Calculated properties

HSE06 run on Ti3SiO8 in Immm (remark: doubtful: it includes the strain energy of another functional's geometry) finished: TiO2–SiO2 mixing energy (P42/mnm endmembers as reference) = 47.64 meV atom⁻¹